First-principles data

Au$_{2}$Sn (P4/nmm) | SCAN+rVV10 | V/N 20 A^3/atom
IrPd (P-6m2) | HSE | V/N 14 A^3/atom
MgZrPd$_{2}$ (I4/mmm) | BEEF-vdW | V/N 18 A^3/atom
KMgRhH$_{6}$ (F$\bar{4}$3m) | r2SCAN+SOC | V/N 10 A^3/atom